Simulation summary

Compound  Symmetry  System  Functional  Result
B20 manganese monosilicide  -  -1% biaxial strain in the (001) plane  PET-OMat-S (machine-learned potential)  strain energy per atom 2.594 meV per atom; average in-plane stress (σxx + σyy)/2 (tensile > 0) -3.673 GPa
yttrium orthoaluminate  R3̄c  +1.5% biaxial strain in the (0001) plane, other dimensions held  PW91  strain energy per atom 7.101 meV per atom; average in-plane stress (σxx + σyy)/2 (tensile > 0) 7.303 GPa
GeC  -  sheet, +1.6% uniaxial strain along a shortest lattice vector  GFN1-xTB (tight binding)  strain energy per atom 4.244 meV per atom; σ2D (uniaxial, tensile positive) 1.824 N/m
In3Sb3SeTe8  Cm  +1.6% biaxial strain in the (001) plane  PBE+D3(BJ)  strain energy per atom 2.855 meV per atom; average in-plane stress (σxx + σyy)/2 (tensile > 0) 0.909 GPa